DFT results

GGA-PBEsol run on Ta7Nb2Ga4C6 [P2/m] finished: V/N = 13.3 Å³ per atom
r²SCAN run on Mn₂Rh₃AgIn₂ [Pmmn, No. 59] finished: V/N = 15.9 Å³ per atom